We ran dielectric-dependent r2SCAN hybrid on r2SCAN geometries on interstitial O at the Si core of the basal 90° Shockley partial in SiC in P63mc (4H polytype, Burgers vector 1/3⟨1-100⟩, line along ⟨11-20⟩, glide plane (0001), core structure: glide set, with the double-period reconstruction, one defect per 12.3 Å of line) (remark: the same calculation in r2SCAN missed its lab check in Si) and found that its dislocation binding energy of the defect with charge 0, positive if attractive is 3.48 eV.
We ran HSE06 on r2SCAN geometries on Ag dopant at an Si lattice site, 1/2⟨110⟩{001} Lomer edge dislocation, in Si in #227 (Burgers vector 1/2⟨110⟩, line along ⟨110⟩, glide plane (001), core structure: 5/7 ring, one defect per 15.4 Å of line) (remark: the same calculation in r2SCAN missed its lab check; may be much too strong, as the cell's other dislocations add to the shear; the crystal between the cell's cores is strongly sheared) and found that its segregation energy from the bulk (charge state 0) to the dislocation core (charge state -1), Fermi level at mid-gap, sign chosen so that positive means attraction is 1.40 eV, its dislocation binding energy of the defect with charge 0, positive if attractive is 1.20 eV and its dislocation binding energy of the defect with charge -1, positive if attractive is 1.61 eV.
When Fe_In at the P core of the 90° Shockley partial dislocation in InP in #216 (Burgers vector 1/6⟨112⟩, line along ⟨110⟩, glide plane (111), core structure: glide set, with the double-period reconstruction, one defect per 16.7 Å of line) is calculated with HSE06 on r2SCAN geometries (remark: the same calculation in r2SCAN missed its lab check in Si; includes the potential of a charged line, which depends on the cell), the defect–dislocation binding energy at E<sub>F</sub> = E<sub>V</sub> + 0.55 eV, positive for attraction is 0.49 eV and the defect–dislocation binding energy at E<sub>F</sub> = E<sub>V</sub> + 1.35 eV, positive for attraction is 0.56 eV.